SnCdCu2S2Se2 (Pc)
functional: HSE
calculated band gap: 0.99 eV

Pb2La4O (I4/mmm), -3.6% uniaxial strain along [100], other dimensions held
functional: vdW-DF-cx
calculated band gap: 0.00 eV

NiBa2Si3 (P-62m)
functional: r²SCAN
calculated band gap: 0.00 eV

Sb2S7 (P-1), -3% biaxial strain in the (001) plane
functional: rev-vdW-DF2
calculated band gap: 0.75 eV

Zn3MgSe3Te (R3m)
functional: HSE
calculated band gap: 1.67 eV

Hg2Pd4Mg3 (P-3m1)
functional: HSEsol
calculated band gap: 0.00 eV

C12H36Cl12O6S6Tc3 (P-1), at 3 GPa
functional: rVV10
calculated band gap: 1.09 eV

chalcopyrite CdGeAs2 (I-42d), at 0.5 GPa
functional: HSE12s
calculated band gap: 0.61 eV
observed: CdGeAs2 (chalcopyrite, I-42d) at ambient pressure: band gap 0.54 eV